Calculated properties

[r²SCAN+rVV10//rev-vdW-DF2] reaction Si3H8* → SiH3SiH2* + SiH3* on Co/Si-terminated CoSi(100) precovered with 8.5 Cl per nm², supercell area of 1.17 nm² (remark: not checked against measurements; the surface itself rearranges; it may split as it lands; the layer rearranges into a higher form than its reference, and a lower one may exist; the slab's lower magnetic state isn't used): ΔE_rxn (species adsorbed separately) = 0.47 eV
[RPBE//r²SCAN+rVV10] Ru(10-10) at a terrace loading of 1.1 O/nm², etch step *Ru + *O → RuO(g) (the Ru is an adatom, and takes O from the terrace), 0.92 nm² supercell (remark: not checked against measurements; a structure isn't fully relaxed; its electronic state is in doubt; r2SCAN+rVV10's magnetism here may be an artefact): reaction energy with the products still adsorbed = -0.04 eV
[RPBE//rev-vdW-DF2] H2O* → OH* + H* on Mo(321) precovered with 1.2 C6H6/nm², supercell area of 1.67 nm² (remark: not checked against measurements): ΔE_rxn (species adsorbed separately) = -1.49 eV
[r²SCAN+rVV10//rev-vdW-DF2] elementary step SiF2(CH3)2* + * → SiF2CH3* + CH3* on Pt(111) (remark: not checked against measurements): ΔE_rxn (species adsorbed separately) = -1.12 eV
[r²SCAN+rVV10] Si(100)-(2×1), with one F on each dimer atom, etch step (*Si)2SiF2 + Cl2(g) → (*Si)SiClF2 + *SiCl (Cl2 breaking the Si-Si back bond; once the site has reacted with 1 F2), 1.18 nm² cell (remark: not checked against measurements; the molecule's second half may instead land elsewhere or escape): reaction energy from separated reactants to product = -2.59 eV
[optB88-vdW//rev-vdW-DF2] adsorbed-state dissociation Al(N(CH3)2)F2* → AlF2* + N(CH3)2* on RuAl(110) terminated by both Al and Ru (remark: this method puts whole depositions too far uphill): ΔE_rxn (species adsorbed separately) = 0.53 eV
[RPBE//rev-vdW-DF2] reaction NH3(a) + Br(a) → NH2(a) + HBr(a) on Al-terminated (110) D0₂₃-ZrAl3 (remark: not checked against measurements): ΔE_rxn (species adsorbed separately) = 1.09 eV
[rev-vdW-DF2//r²SCAN+rVV10] bare tetragonal W2N(001), of the β-Mo2N type, etch step *W + *NH2 + HF(g) → *W-F + NH3(g) (HF turning NH2 into NH3; once the site has reacted with 2 HF), 1.46 nm² cell (remark: not checked against measurements; its electronic state is in doubt; other bonds change too; the surface is metastable, as it has a lower form): most favorable ΔEr among the sites examined, with reactants and products both at infinite separation = 0.23 eV
[r²SCAN+rVV10//rev-vdW-DF2] the reaction SiCH3* → CH3* + Si* on Al/Cu-terminated η2-CuAl(001) (axes b < c < a) (remark: not checked against measurements): ΔE_rxn (species adsorbed separately) = -0.13 eV
[HSE06-D3(BJ)//r²SCAN+rVV10] hydroxylated bixbyite In2O3(111) with 3.4×10¹⁴ cm⁻² bridging OH groups, reaction OH* + tBuOH → OtBu* + H2O (surface group's replacement), 1.78 nm² supercell (remark: not checked against measurements; the product isn't quite the equation's): E(separated products) − E(separated reactants) = -0.40 eV, energy of reaction from isolated reactants to adsorbed products, before any product desorbs = -1.06 eV, energy required to desorb the gaseous product = 0.66 eV
[RPBE//r²SCAN+rVV10] clean Ge(100)-p(2×2) with buckled dimers, reaction MoO2Cl2 → MoO2Cl* + Cl* (dissociative adsorption), 1.28 nm² supercell (remark: not checked against measurements; its electronic state is in doubt): reaction energy relative to the separated reactants = -0.71 eV
[optB88-vdW//rev-vdW-DF2] reaction Hf(NH2)CpCl3* → Hf(NH2)CpCl2* + Cl* on Hf/N-terminated HfN(100) (remark: this method puts whole depositions too far uphill): ΔE_rxn (species adsorbed separately) = -0.60 eV